Computed values

r2SCAN run on aluminum monoselenide (I4/mmm) finished: volume = 20.1 Å³/atom
r2SCAN run on Cd2HgMg2S4Se (C2), 61% unlike-species pairs, C2 ordering finished: density = 5.616 g/cm³, mean distance to the nearest neighbour = 2.654 Å, lattice constant a = 6.672 Å, lattice constant b = 19.25 Å, lattice constant c = 6.668 Å, β of the conventional cell = 109.8 °
LDA run on KCuF6 (R-3) finished: elastic constant C11 = 73.30 GPa, elastic constant C12 = 43.97 GPa, elastic constant C13 = 24.87 GPa, elastic constant C33 = 91.12 GPa, elastic constant C44 = 3.41 GPa
optB88-vdW run on In5SbSe9 (P31m) (remark: doubtful: it includes the strain energy of another functional's geometry) finished: formation energy = -0.46 eV/atom
PET-OMat-S (machine-learned potential) run on ZrRuCoAl (F-43m), keeping the ZrRuCoGa lattice finished: longitudinal speed of sound in a polycrystal = 6.101 km/s, transverse speed of sound in a polycrystal = 3.325 km/s, elastic Debye temperature = 449.9 K
r2SCAN run on LiTaPtZn (F-43m) finished: volume = 14.4 Å³/atom
WC run on PtPd2Te3Se3 (P3m1) finished: computed band gap = 0.00 eV
PBEsol run on Ag4Mg5Ga (P4/mmm) finished: density = 5.768 g/cm³, mean distance to the nearest neighbour = 2.848 Å, mean distance from the Ga site to its 14 nearest neighbours = 3.109 Å
CHGNet 0.3.0 (machine-learned potential) run on cesium hexafluoroiridate(IV) (Fm-3m), +1% biaxial strain parallel to (111) finished: energy relative to the unstrained cell = 0.200 meV/atom, mean in-plane stress, positive in tension = 0.151 GPa
PBEsol run on FePt2Ga (I4/mmm), +2% [001] uniaxial strain finished: mean transverse strain = -0.676 %
rev-vdW-DF2 run on TiPtS3Se (Pm) finished: computed smallest direct gap = 0.661 eV
HSE06 run on Ba2Pb4HfO8 (I4/mmm), at 9 GPa finished: computed smallest direct gap = 1.685 eV
SOGGA11 run on CdHg5SSe5 (P3m1) (remark: doubtful: the gap is so narrow that the bands may be inverted) finished: electron effective mass = 0.04 m_e
PET-MAD-S 1.6 (machine-learned potential) run on Pb2CdZnSe4 (Pm), at 2 GPa finished: volume = 29.4 Å³/atom
PBEsol run on In3AlP4 (R-3m), +3% [0001] uniaxial strain finished: volume = 19.4 Å³/atom
r2SCAN run on W2CoIrSi2 (R-3m), keeping the W2CoNiSi2 lattice finished: density of states within about 0.2 eV of the Fermi level = 0.513 states/eV per atom
LDA run on C7H7Cl2CuN7 (P-1), at 1.5 GPa finished: magnetic moment = 0.04 μB/atom
PBEsol run on Cu10AlIn (P-62m), +1% biaxial strain parallel to (0001) finished: computed band gap = 0.00 eV
r2SCAN run on calcium fluorosilicate (R-3) finished: volume = 13.2 Å³/atom
PBEsol run on TiNbAu8Ag2 (P4/mmm) finished: formation energy = -0.15 eV/atom
HISS run on NbAuGa (P63/mmc) finished: volume = 16.5 Å³/atom
SevenNet-l3i5 (machine-learned potential) run on Ba2Zn2GeSn (P-6m2) finished: elastic constant C44 = 14.96 GPa, Poisson's ratio (Hill average) = 0.305, longitudinal speed of sound in a polycrystal = 3.251 km/s, transverse speed of sound in a polycrystal = 1.723 km/s, elastic Debye temperature = 183.4 K
SOGGA11 run on TaTiCo3Cu (R3m) finished: formation energy = -0.14 eV/atom
r2SCAN run on Mg3Cd5S8 (R3m) finished: hole mass (harmonic mean over directions) = 0.660 m_e